{"compound": "Sr2La2O5", "space_group": "Cmce", "system": "(001) surface, 13.6 Å film", "method": "HSE06", "ionization potential [eV]": 4.8}
{"compound": "PbAl2ZrO6", "space_group": "P-3m1", "system": "(11-20) surface, 3.4 Å film", "method": "r2SCAN", "ionization potential [eV]": 5.2}
{"compound": "monoclinic Hf4ZrS5Se5", "space_group": "Cm", "system": "2D sheet, number of layers: 2", "method": "mBEEF", "remark": "doubtful", "ionization potential [eV]": 6.3}
{"compound": "rhombohedral Ge9C(11-20) slab", "space_group": "R3m", "system": "3.9-Å-thick slab", "method": "LDA", "ionization potential [eV]": 4.6}
{"compound": "cubic CsBH4(001) slab", "space_group": "F-43m", "system": "14.4-Å-thick slab", "method": "PBEsol", "ionization potential [eV]": 6.4}
{"compound": "monoclinic SnPtS3Se", "space_group": "Cm", "system": "2D sheet, number of layers: 3", "method": "HSE06+D3(BJ)", "remark": "doubtful", "ionization potential [eV]": 6.8}
{"compound": "tetragonal La2PdO2(100) slab", "space_group": "I4/mmm", "system": "3.9-Å-thick slab", "method": "r2SCAN+D3(BJ)-ATM", "ionization potential [eV]": 3.7}
{"compound": "monoclinic ordered WS1.5Se0.5", "space_group": "P21/m", "system": "2D sheet, number of layers: 2", "method": "r2SCAN+D3(BJ)", "ionization potential [eV]": 5.1}
{"compound": "orthorhombic LaCoO3(100) slab", "space_group": "Pnma", "system": "5.3-Å-thick slab", "method": "PBEsol", "ionization potential [eV]": 4.4}
{"compound": "monoclinic InRhF6", "space_group": "C2/m", "system": "2D sheet, number of layers: 3", "method": "r2SCAN-L", "ionization potential [eV]": 7.3}
{"compound": "Cu2SiTe3", "space_group": "Imm2", "system": "(100) surface, 4.2 Å film", "method": "vdW-DF3-opt1", "ionization potential [eV]": 4.8}
{"compound": "orthorhombic ordered Si0.5Ge0.5(010) slab", "space_group": "Fmmm", "system": "14.3 Å layer with hydrogen surface passivation", "method": "HSEsol", "ionization potential [eV]": 4.6}
{"compound": "monoclinic BaAgAsTe3(110) slab", "space_group": "P21/m", "system": "3.9-Å-thick slab", "method": "PBEsol", "ionization potential [eV]": 4.7}
{"compound": "orthorhombic ordered Cd0.75Hg0.25Se(110) slab", "space_group": "Pmc21", "system": "11.3-Å-thick slab", "method": "vdW-DF-cx", "ionization potential [eV]": 5.7}
{"compound": "tetragonal SrS3(100) slab", "space_group": "P-421m", "system": "10.0-Å-thick slab", "method": "mBEEF", "ionization potential [eV]": 5.6}
{"compound": "MgZn3Se3Te", "space_group": "R3m", "system": "(11-20) surface, 4.1 Å film", "method": "HSE06", "ionization potential [eV]": 6.4}
{"compound": "trigonal YAgSe2(11-20) slab", "space_group": "P-3m1", "system": "12.1-Å-thick slab", "method": "MS-PBEl", "ionization potential [eV]": 5.3}
{"compound": "Pb3SnS3Se", "space_group": "R3m", "system": "(11-20) surface, 10.4 Å film", "method": "LDA", "remark": "doubtful: the cell's symmetry or starting geometry may have kept it from a lower structure", "ionization potential [eV]": 4.8}
{"compound": "tetragonal KTlCl4(001) slab", "space_group": "I41/a", "system": "11.3-Å-thick slab", "method": "HLE17", "ionization potential [eV]": 9.4}
{"compound": "orthorhombic MgZn2S3(100) slab", "space_group": "Cmc21", "system": "17.4-Å-thick slab", "method": "PBEsol+U", "ionization potential [eV]": 6.5}
{"compound": "In2HfO5", "system": "film with its surfaces parallel to the (001) planes, around 11 Å in thickness, indices relative to the ordered structure's axes, outermost In exchanged for Sc", "method": "HSE06", "ionization potential [eV]": 6.3}
{"compound": "monoclinic CuC4N2H4Cl2", "space_group": "C2/m", "system": "2D sheet, number of layers: 3", "method": "BEEF-vdW", "remark": "doubtful: the run may have ended in a false, metastable or unconverged electronic or spin state", "ionization potential [eV]": 5.9}
{"compound": "hexagonal CaAuAs(11-20) slab", "space_group": "P63mc", "system": "4.4-Å-thick slab", "method": "HISS", "ionization potential [eV]": 4.5}
{"compound": "tetragonal SrBe2N2(101) slab", "space_group": "I4/mcm", "system": "8.9-Å-thick slab", "method": "optB86b-vdW", "ionization potential [eV]": 3.9}